First-principles data

crystal; symmetry; theory; remark; result
Lu2ReC2; Pnma, no. 62; r2SCAN meta-GGA; -; density of states at the Fermi energy including spin-orbit interaction 0.32 per eV per atom
NaGdOSe; I-4m2, no. 119; r2SCAN meta-GGA; -; theoretical E_g (direct) 2.35 eV
BaCa2MoN4; Pmn21, no. 31; r2SCAN meta-GGA; -; "mean Bader atomic volume of barium 27.1 Å3; mean Bader atomic volume of calcium 13.8 Å3; mean Bader atomic volume of molybdenum 12.4 Å3; mean Bader atomic volume of nitrogen 19.9 Å3"
Ni4CuSb; C2/m, no. 12; r2SCAN meta-GGA; -; bandgap calculated with spin–orbit coupling (SOC) 0.00 eV
DyMn2; Fd-3m, no. 227; r2SCAN meta-GGA; -; "ω_p 1.37 eV; √⟨v_F²⟩ 1.61 ×10⁵ m/s; product of resistivity and mean free path 45.3 ×10⁻¹⁶ Ω m²"
C4H6CoN14; P-1, no. 2; HSE06 hybrid DFT; -; theoretical E_g (direct) 3.64 eV
RbK2LuV2O8; P-3m1, no. 164; r2SCAN + spin-orbit coupling; -; "spin-orbit-induced spin splitting in the valence band 0.00 meV; spin-splitting parameter α of the valence band 0.00 eV Å; CB spin splitting 0.00 meV; spin-splitting coefficient α for conduction electrons 0.00 eV Å"
MgRh5Zn4; P4/mmm, no. 123; r2SCAN meta-GGA; -; "λ_dip (reflectance) 600 nm; reflectivity at the dip wavelength 44 %"
Ca4CuAu; C2/c, no. 15; r2SCAN meta-GGA; -; "Ca 3d PDOS at E_F (states/eV/Ca atom) 0.59; Cu 3d PDOS at E_F (states/eV/Cu atom) 0.043; Au 5d PDOS at E_F (states/eV/Au atom) 0.033"
MoMnPt14; P4/mmm, no. 123; r2SCAN meta-GGA; -; theoretical electronic band gap 0.00 eV
Y2MnSi; Amm2; r2SCAN meta-GGA; -; net spin moment 0.81 μB per atom
SrHf4(PO4)6; R-3; r2SCAN shifted to the HSE06 gap; -; "zero-frequency electronic refractive index 1.64; electronic contribution to the dielectric constant 2.70; n(589 nm) 1.66; Δn (long-wavelength limit) 0.013; birefringence at 589 nm 0.013; V_d 60"
BaMgPdAl; R3m; r2SCAN meta-GGA; -; "real part of the relative permittivity at 633 nm -8.1; ε_2 at 633 nm 6.6"
La2ScHfP4; P2/m, no. 10; r2SCAN meta-GGA; metallic, and in good metals electrons carry most of the heat; "B/G ratio 1.59; longitudinal wave speed c_L 5.59 km s⁻¹; transverse sound velocity 3.27 km s⁻¹; mean sound velocity v_m 3.62 km s⁻¹; Debye temperature T_D 382 K; κ_min 0.85 W m-1 K-1"
C5H4ClN3O2; Pnma, no. 62; r2SCAN+rVV10; -; "mean Bader atomic volume of carbon 8.8 Å3; mean Bader atomic volume of hydrogen 4.2 Å3; mean Bader atomic volume of oxygen 15.3 Å3; mean Bader atomic volume of nitrogen 12.2 Å3; mean Bader atomic volume of chlorine 26.9 Å3"
CaAu2Si2; I4/mmm, no. 139; r2SCAN meta-GGA; -; D(E_F) 0.26 per eV per atom
Ni2Cu; I4/mmm; r2SCAN meta-GGA; -; net spin moment 0.00 μB per atom
Cr4GaC2P; P-6m2, no. 187; r2SCAN + spin-orbit coupling; -; "local orbital moment on P for spin quantisation along the c axis 0.003 Bohr magnetons; P orbital moment for magnetization along the a axis 0.000 Bohr magnetons"
Ni8Ge2B3; Pmmn; r2SCAN meta-GGA; -; "450 nm reflectance 49 %; 550 nm reflectance 58 %; 633 nm reflectance 59 %; 650 nm reflectance 59 %"
C14H14O3P2S; P-1; r2SCAN+rVV10; -; "occupation n_2p per C atom 3.0; occupied C 2p band center relative to the valence band maximum -4.63 eV; occupation n_1s per H atom 0.7; occupied H 1s band center relative to the valence band maximum -5.69 eV; occupation n_3p per P atom 1.6; occupied P 3p band center relative to the valence band maximum -6.24 eV"
VCrNiIr; Pmmm, no. 47; r2SCAN meta-GGA; -; "mean Bader atomic volume of vanadium 9.4 Å3; mean Bader atomic volume of chromium 10.2 Å3; mean Bader atomic volume of nickel 12.0 Å3; mean Bader atomic volume of iridium 18.8 Å3"
Fr2KPdF6; I4/mmm, no. 139; r2SCAN meta-GGA; -; largest spin magnetic moment in an atom-centered sphere 0.61 Bohr magnetons
Ca10Al6Ge9; R-3m; r2SCAN meta-GGA; -; "elastic stiffness constant C11 110 GPa; elastic stiffness constant C12 31.1 GPa; elastic stiffness constant C13 22.1 GPa; elastic stiffness constant C33 105 GPa; elastic stiffness constant C44 38.8 GPa; elastic stiffness constant C14 -2.0 GPa"
MnTi2GeO6; R3; r2SCAN+U; -; "hole effective mass in the ab plane 2.7 mₑ; m_h* along c 1.4 mₑ"
Y6C2Se2S; C2/m; r2SCAN meta-GGA; -; "imaginary part of the dielectric constant due to interband transitions at 3 eV 5.8; imaginary part of the dielectric constant due to interband transitions at 5 eV 6.5"
NaCu2H3S2O10; C2/m, no. 12; r2SCAN+U; -; V/N 9.9 Å³ per atom
BaIrAl3; Imma, no. 74; r2SCAN meta-GGA; -; density of states at the Fermi energy including spin-orbit interaction 0.22 per eV per atom
Y4GeBiSe2; P2/m, no. 10; r2SCAN+rVV10; -; theoretical electronic band gap 0.00 eV
RaClF; P4/nmm; r2SCAN+rVV10; -; "electric field gradient V_zz at Ra 1.75 ×10²¹ V/m²; electric field gradient asymmetry η at the radium nucleus 0.00; electric field gradient V_zz at Cl -1.15 ×10²¹ V/m²; electric field gradient asymmetry η at the chlorine nucleus 0.00; Cl NQCC (absolute value) 2.28 MHz; highest NQR transition frequency for Cl 1.14 MHz"
CsRb2AuO; P4/mmm, no. 123; r2SCAN+rVV10; -; "average Bader charge of Cs 0.74 e; average Bader charge of Rb 0.78 e; average Bader charge of Au -0.81 e; average Bader charge of O -1.48 e"
Cs2ThI2Br4; I4/mmm, no. 139; r2SCAN+rVV10 shifted to the HSE06 gap; -; "direct absorption edge (α = 1 μm⁻¹) 4.67 eV; theoretical absorption onset relative to the band gap 0.19 eV; direct absorption edge (α = 10 μm⁻¹) 4.81 eV; α_dir(589 nm) 0.00 per μm; limiting efficiency of a 0.5-micrometre-thick solar cell based on the direct absorption spectrum 0.0 %"
Pt5Ge2; C2/c, no. 15; r2SCAN meta-GGA; -; D(E_F) 0.47 per eV per atom